compound & space group & method & remark & result \\
\hline
I41/amd Mo2N(100) on Pnma GeSe(100) & - & r2SCAN+rVV10 & - & shortest distance across 2.52 Å; interface dipole -0.0254 eV \\
orthorhombic ScSi (010)/cubic CaO (100) & - & r2SCAN+rVV10 & this method failed a lab check: work of separation & work of separation 0.657 J/m² \\
In2SbP & I-42d & HSE06 with spin-orbit coupling where it matters, at 300 K & - & density-of-states mass of the electrons in HSE06 0.05 mₑ \\
junction between Ga0.5625Al0.4375As and AlAs, pseudomorphic on In0.375Al0.625As(001) & - & HSE06 with spin–orbit coupling & - & electron barrier from the first layer into the second -0.0935 eV; hole barrier from the first layer into the second 0.343 eV; computed first layer's gap 1.49 eV; computed second layer's gap 1.74 eV \\
film of cubic LaNi2 (111) on cubic InSb (111)A & - & r2SCAN+rVV10 with HSE06 band edges & this method failed a lab check: a barrier's change between two metals on one substrate & electron barrier -0.205 eV; hole barrier 0.293 eV \\
orthorhombic ZnSb (010)/cubic InP (110) interface & - & r2SCAN+rVV10 with HSE06 band edges & - & valence offset (film less substrate) 0.780 eV \\
cubic Li2S (111)/InSe (0001) (P-6m2) interface & - & r2SCAN+rVV10 with HSE06 band edges & - & valence offset (film less substrate) 0.376 eV; conduction offset (film less substrate) 3.60 eV \\
MnSi on amorphous ZrO2 & - & r2SCAN with HSE06 band edges & a learned potential made the glass; doubtful & hole barrier 3.84 eV \\
film of cubic Cu (100) on cubic Bi12GeO20 (100), coincidence cell 2 & - & r2SCAN+rVV10 with HSE06 band edges & this method failed a lab check: a barrier's change between two metals on one substrate & electron barrier 0.806 eV; hole barrier 2.56 eV \\
cubic Cu (100)/rhombohedral NdAlO3 (11-20) & - & r2SCAN+rVV10 & this method failed a lab check: work of separation & work of separation 1.21 J/m² \\
orthorhombic CrB (010)/cubic BaF2 (111) & - & r2SCAN+rVV10 & - & shortest distance across 2.13 Å; interface dipole 2.10 eV \\
rhombohedral Bi3Se4 (0001)/cubic PbSe (111) & - & r2SCAN+rVV10 & this method failed a lab check: work of separation & work of separation 0.343 J/m² \\